| compound | space group | system | theory | remark | result |
|---|---|---|---|---|---|
| 1T-NbSe₂ | - | substitutional Sr on the Nb site, 1 out of 9 | r2SCAN meta-GGA | - | density of states within about 0.4 eV of the Fermi energy 0.466 states/eV per atom |
| ZnNi₆Ta | P4/mmm, No. 123 | - | DFT (PBEsol) | - | density of states within about 0.4 eV of the Fermi energy 0.841 states/eV per atom |
| GaIn₄Zn₄Ge₃ | P1, No. 1 | - | r2SCAN meta-GGA | - | density of states within about 0.4 eV of the Fermi energy 0.334 states/eV per atom |
| pyrite-type PdSe₂ | - | substitutional Ge on the Pd site, 1 out of 8 | HSE06 hybrid DFT | - | density of states within about 0.4 eV of the Fermi energy 0.437 states/eV per atom |
| BiAg₃Te₄ | C2/m, No. 12 | substitutional Sb on the Te site (next to 4 Ag and 2 Bi), 1 out of 12 | MS-PBEl | - | density of states within about 0.4 eV of the Fermi energy 0.424 states/eV per atom |
| Ba2Pt4Ga3Sb | C222 | - | r2SCAN+SOC | - | density of states within about 0.4 eV of the Fermi energy 0.402 states/eV per atom |
| Ti3Zn2N | P4132 | neutral Ti vacancy, 24-atom cell | DFT (PBEsol) | - | density of states within about 0.4 eV of the Fermi energy 0.839 states/eV per atom |
| CrIr3 | Pm-3m | - | DFT (PBEsol) | doubtful: the average over energy may be far from the value at the Fermi level itself, and can even change the other way | density of states within about 0.4 eV of the Fermi energy 0.756 states/eV per atom; spin polarization P close to the Fermi level 36.02 % |
| GaIn₂BSb₄ | Pmm2, No. 25 | neutral Ga-site vacancy, supercell size: 32 atoms | HSE06 hybrid DFT | - | density of states within about 0.4 eV of the Fermi energy 0.283 states/eV per atom |
| Sn₁₃Fe₂ | P-1, No. 2 | - | r2SCAN meta-GGA | - | density of states within about 0.4 eV of the Fermi energy 0.469 states/eV per atom |
| Al₃Ag₄ | Cm, No. 8 | - | HSE06 hybrid DFT | - | density of states within about 0.4 eV of the Fermi energy 0.238 states/eV per atom |
| InPd₂Hf | P4/mmm, No. 123 | neutral Hf-on-In antisite defect, supercell size: 32 atoms | r2SCAN meta-GGA | - | density of states within about 0.4 eV of the Fermi energy 0.455 states/eV per atom |
| MgPt4PdSb | P4/mmm | - | LAK | - | density of states within about 0.4 eV of the Fermi energy 0.369 states/eV per atom |
| Sc3VRu4 | P4/mmm | - | DFT (PBEsol) | - | density of states within about 0.4 eV of the Fermi energy 0.628 states/eV per atom |
| Au₃Ni₃Te₈ | R-3m, No. 166 | substitutional As on the Au site (4-fold site), 1 out of 6 | BLYP | - | density of states within about 0.4 eV of the Fermi energy 0.633 states/eV per atom |
| In₂Hf | P4/mmm, No. 123 | - | HSE06 hybrid DFT | - | density of states within about 0.4 eV of the Fermi energy 0.572 states/eV per atom |
| ordered Ta₁.₅Nb₁.₅Pt | R32, No. 155 | neutral Nb-site vacancy, supercell size: 32 atoms | r2SCAN meta-GGA | - | density of states within about 0.4 eV of the Fermi energy 0.851 states/eV per atom |
| WTiZr₃Si₃ | P-6c2, No. 188 | - | DFT (PBEsol) | - | density of states within about 0.4 eV of the Fermi energy 0.605 states/eV per atom |
| NbO | Pm-3m, No. 221 | substitutional As on the Nb site, 1 out of 12 | r2SCAN meta-GGA | - | density of states within about 0.4 eV of the Fermi energy 0.278 states/eV per atom |
| Al3N2As | I-4m2 | Se substituting for As, under -0.75% of biaxial strain in the (001) plane (on the ordered crystal's own axes), 11.1% Se | HISS | - | density of states within about 0.4 eV of the Fermi energy 0.072 states/eV per atom |
| CsCl-type CoZr | - | neutral Zr-on-Co antisite defect, supercell size: 32 atoms | r2SCAN meta-GGA | not the ground state | density of states within about 0.4 eV of the Fermi energy 0.700 states/eV per atom; spin polarization P close to the Fermi level 39.23 % |
| TaSn₂VSe₈ | P2/m, No. 10 | - | r2SCAN+D3(BJ) | - | density of states within about 0.4 eV of the Fermi energy 0.405 states/eV per atom; spin polarization P close to the Fermi level 37.80 %; maximum site-projected spin moment 1.507 μB |
| NiAgTe₂ | R-3m, No. 166 | neutral O at an interstitial site, supercell size: 28 atoms | OFR2 | - | density of states within about 0.4 eV of the Fermi energy 0.537 states/eV per atom |
| MoAl4 | Cm | - | HSE06 hybrid DFT | - | density of states within about 0.4 eV of the Fermi energy 0.270 states/eV per atom |